Simulation summary

We ran DFT-r2SCAN on a neutral vacant La site in MnCu6La4S10 [P-1] (under La-rich conditions, 2i site with fractional coordinates 0.22, 0.43, 0.67) and found that its unrelaxed formation energy is 7.92 eV.

We ran DFT-r2SCAN on the (100) surface of Pt6HfMg [P4/mmm] (top layer MgHfPt2, then 4 Pt) and found that its work function is 4.60 eV.

We ran DFT-r2SCAN on the (10-11) surface of VCr3Al2C2 [P3m1] (ending in V over C) and found that its work function is 4.07 eV.

We ran r2SCAN+rVV10 on a substitutionally disordered alloy of Mo0.933Si0.067Te2 [P6_3/mmc] and found that its volume is 25.8 Å³ per atom.